Calculated properties

At the vdW-DF-cx level, Co₂AuAl₄ (space group No. 44) (remark: doubtful: it includes the strain energy of another functional's geometry) shows a ΔE_f of -0.26 eV per atom.
According to optB88-vdW, VCu6In (space group P4/mmm) (remark: not the ground state; doubtful: it includes the strain energy of another functional's geometry) has a ΔE_f of 0.14 eV per atom.
At the PBEsol level, AgCu₄Mg₃Zn (space group No. 42) shows a ΔE_f of -0.04 eV per atom.
According to HSE06, Mn₆Si (space group No. 166) (remark: doubtful: the run may have ended in a false, metastable or unconverged electronic or spin state) has a ΔE_f of 0.17 eV per atom.
At the HSE06 level, Lu6PdIn2 (space group P-62m) (remark: doubtful: it includes the strain energy of another functional's geometry) shows a ΔE_f of -0.52 eV per atom.
At the MACE-MPA-0 (machine-learned potential) level, Zr2WAu (space group P4/mmm) shows a ΔE_f of -0.24 eV per atom.
At the r2SCAN level, SnSiGe₂ (space group No. 25) shows a ΔE_f of 0.09 eV per atom.
At the rSCAN level, MgTiN₂ (space group No. 62) (remark: doubtful: it includes the strain energy of another functional's geometry) shows a ΔE_f of -1.59 eV per atom.
According to PBEsol, VRu₇ (space group No. 225) has a ΔE_f of 0.01 eV per atom.
According to SevenNet-l3i5 (machine-learned potential), CeCoNiSb₂ (space group No. 129) has a ΔE_f of -0.58 eV per atom.
According to OFR2, Ti₂Fe₃Al (space group No. 123) (remark: doubtful: it includes the strain energy of another functional's geometry) has a ΔE_f of -0.40 eV per atom.
At the HSE06 level, Ag3ScGa2Se6 (space group I-4) shows a ΔE_f of -0.77 eV per atom.